{"formula": "bare CoSi2(111), ending in a Si-Co-Si trilayer", "case": "Ti atom (bonded to 4 Br, and to Co and 3 Si of the surface) of intact adsorbed TiBr4, coverage 0.91 per nm²", "xc": "r²SCAN+rVV10", "remark": "partly dissociated, with a bond stretched by over 18%; at best metastable, as a reacted form is lower", "distance from Ti to its nearest bonded Br neighbour [angstrom]": 2.36, "max. Ti-Br bond distance [angstrom]": 2.89, "interatomic distance of the Ti-Co bond (adsorbate to substrate) [angstrom]": 2.38, "min. Ti-Si bond length (to surface) [angstrom]": 2.87, "longest Ti–Si bond length to the surface [angstrom]": 3.04, "z coordinate relative to the highest non-hydrogen atom of the slab without adsorbate [angstrom]": 1.9}